First-principles data

GGA-PBEsol run on γ-magnesium orthogermanate, Cd(Ge) defect, 1-in-8 replacement finished: net spin magnetic moment per cell = 2 Bohr magnetons, maximum site-projected spin moment = 0.278 Bohr magnetons
GGA-PBEsol run on LaLu3O6 (No. 8) finished: formation energy per atom = -3.50 eV/atom
HSE run on V2Mn3CoSi2 (No. 160) (remark: doubtful: the average over energy may be far from the value at the Fermi level itself, and can even change the other way) finished: density of states within about 0.4 eV of the Fermi energy = 0.017 states/eV per atom
LAK run on Be2Sn2P3As (No. 5), Ga(Sn) defect, 1-in-8 replacement (remark: doubtful: it includes the strain energy of another functional's geometry) finished: substitutional energy = 0.01 eV
GGA-PBEsol run on TiNiAl2 (No. 156), Al(Ti)[0] defect, relative to the pure elements, supercell of 36 atoms finished: formation energy E_f = -0.45 eV
HSE run on TiMn2S6 (P-3m1), neutral S vacancy (site 2 of 3), 36-atom cell finished: net spin magnetic moment per cell = 26 Bohr magnetons, maximum site-projected spin moment = 3.643 Bohr magnetons
GAM run on alpha-V2O5 (Pmmn) (remark: doubtful: it includes the strain energy of another functional's geometry) finished: formation energy per atom = -1.88 eV/atom; vs experiment: formation enthalpy -1552 kJ/mol (298 K)
PBEsol+DMFT run on orthorhombic barium disilicide, Ti(Si) defect (site 2 of 3), 1-in-16 replacement finished: maximum PM-phase persistent d-shell moment = 1.490 Bohr magnetons, largest instantaneous d-electron local moment = 2.070 Bohr magnetons
HSE run on Pt5SnP (No. 123), v(Sn)[0] defect, 28-atom supercell finished: density of states within about 0.4 eV of the Fermi energy = 0.183 states/eV per atom
HSE run on Rh4NiZn, film, in (100) orientation,, approximately 13 Å thick, indexed in the ordered unit cell, with Fe on the outermost Ni sites finished: calculated energy gap = 0.00 eV
r²SCAN run on chromium tetraboride (CrB4) (No. 71), N(B) defect, 1-in-24 replacement finished: density of states within about 0.4 eV of the Fermi energy = 0.127 states/eV per atom
r²SCAN run on InB4Sb5 (Cm), neutral B vacancy (site 1 of 2), 30-atom cell finished: density of states within about 0.4 eV of the Fermi energy = 0.155 states/eV per atom
r²SCAN run on Pb3CdSn3Te7 (No. 1), Te(Sn)[0] defect (site 3 of 3), 28-atom supercell finished: mean outward NN displacement Δr around the defect = 0.070 Å, largest displacement of a host atom = 0.590 Å
r2SCAN+SOC run on CdZnSeTe (No. 24), Zn(Cd)[0] defect (site 2 of 2), relative to the pure elements, supercell of 32 atoms (remark: doubtful: it includes the strain energy of another functional's geometry) finished: formation energy E_f = 0.01 eV
GGA-PBEsol run on Rb5AgAs2 (No. 166) finished: calculated direct gap Eg,dir = 0.823 eV
HSE run on Li2AgMnCl6 (P1), neutral Cl interstitial, 30-atom cell finished: calculated width of the largest electronic gap close to EF = 1.758 eV, calculated gap between the highest occupied and lowest unoccupied levels = 0.680 eV, net spin magnetic moment per cell = 11 Bohr magnetons, maximum site-projected spin moment = 3.940 Bohr magnetons
GGA-PBEsol run on RhCoNiAl3 (110) surface (No. 99), 8.2 Å slab finished: total magnetic moment per atom = 0.02 μB per atom
WC run on Zr2PdAl3 (P63/mmc), Li substituting for Pd, 1 in 6 finished: density of states within about 0.4 eV of the Fermi energy = 0.850 states/eV per atom
LDA run on Ta2NiPd3Au2 (No. 21) finished: calculated energy gap = 0.00 eV
BEEF-vdW run on SnGe3 (C2) finished: density of states within about 0.4 eV of the Fermi energy = 0.053 states/eV per atom
HSE run on TiMo2W3PtAl (No. 1) finished: formation energy per atom = -0.16 eV/atom
r²SCAN run on LaFI2, Bi(La) defect in a sheet, 1-in-9 replacement finished: conduction band minimum below the vacuum level = 3.68 eV
r²SCAN run on TiCrAl6 (No. 123), Cr(Al)[0] defect (next to 8 Al, 2 Cr and 2 Ti), 32-atom supercell finished: density of states within about 0.4 eV of the Fermi energy = 0.433 states/eV per atom, spin polarisation of the electronic states near the Fermi level = -13.61 %, net spin magnetic moment per cell = 11.32 Bohr magnetons, maximum site-projected spin moment = 2.854 Bohr magnetons
HSE run on Mo2Ge3 (No. 12), Ge(i)[0] defect, 30-atom simulation cell, Mo-rich chemical potentials (remark: doubtful: it includes the strain energy of another functional's geometry) finished: formation energy E_f = 0.45 eV